Calculated properties

cubic HfTa3 (Fm-3m, No. 225) by HSE06 → calculated energy band gap 0.00 eV